Computed values

Crystal  Case  Functional  Distance from Hf to its nearest bonded O neighbour [angstrom]  max. Hf-O bond distance [angstrom]  Hafnium–nitrogen bond distance to the adsorbate [angstrom]
hydroxylated (-111) surface of monoclinic HfO2 with 2.3 terminal and 2.3 bridging OH groups per nm²  surface Hf atom (bonded to 6 O, and to N of the adsorbate; 1.5 Å below the adsorbate-free surface's top heavy atom) beside intact adsorbed HfCp(NMe2)3, coverage 0.76 × 10¹⁴ cm⁻²  r2SCAN+rVV10  2.07  2.23  2.40